DFT results

We ran MACE-MPA-0 (machine-learned potential) on YHfNi2 (P4/mmm) and found that its lowest zone-center optical phonon frequency (negative if imaginary) is 63.27 1/cm. When CsKNaYCl₆ (No. 216) is calculated with PET-OMAD-S (machine-learned potential), the lowest zone-center optical phonon frequency (negative if imaginary) is -51.66 1/cm. We ran PET-OMat-S (machine-learned potential) on MnCo₄Ga₃ (No. 123) and found that its lowest zone-center optical phonon frequency (negative if imaginary) is 95.57 1/cm. We ran PET-OMat-S (machine-learned potential) on AlIn₄Sb₃As₂ (No. 160) and found that its lowest zone-center optical phonon frequency (negative if imaginary) is 25.24 1/cm. When In3VO7 (R3m) is calculated with PET-MAD-S 1.6 (machine-learned potential), the lowest zone-center optical phonon frequency (negative if imaginary) is 13.84 1/cm. When CuHgInTe₃ (No. 8) is calculated with LDA, the lowest zone-center optical phonon frequency (negative if imaginary) is 30.69 1/cm. When Hf₆RuRh (No. 139) is calculated with PBEsol, the lowest zone-center optical phonon frequency (negative if imaginary) is 86.89 1/cm. We ran PBEsol on Sc₄RuCo₂Zn (No. 166) and found that its lowest zone-center optical phonon frequency (negative if imaginary) is 97.92 1/cm. When Al₉Ga₃N₂ (No. 164) is calculated with HSE06, the lowest zone-center optical phonon frequency (negative if imaginary) is -155.7 1/cm. We ran PET-MAD-S 1.6+D3(BJ) (machine-learned potential) on Ba₄SbTe₂Cl (No. 139) and found that its lowest zone-center optical phonon frequency (negative if imaginary) is 40.49 1/cm. When MnCo₄Al₂Cd (No. 47) is calculated with PET-OMat-S (machine-learned potential), the lowest zone-center optical phonon frequency (negative if imaginary) is 71.34 1/cm. When Fe₄CoNi₃ (No. 99) is calculated with MACE-MPA-0 (machine-learned potential), the lowest zone-center optical phonon frequency (negative if imaginary) is 72.94 1/cm. When Ag₂CaGe (No. 225) is calculated with HSE06, the lowest zone-center optical phonon frequency (negative if imaginary) is 80.94 1/cm. When ZnGaAlSe₂TeS (No. 1) is calculated with PET-OMAD-S+D3(BJ) (machine-learned potential), the lowest zone-center optical phonon frequency (negative if imaginary) is -50.75 1/cm. We ran SevenNet-0 (machine-learned potential) on Ir₇Ni₃ (No. 12) and found that its lowest zone-center optical phonon frequency (negative if imaginary) is 53.71 1/cm. When TaRuCuPt (No. 47) is calculated with BEEF-vdW, the lowest zone-center optical phonon frequency (negative if imaginary) is 95.37 1/cm.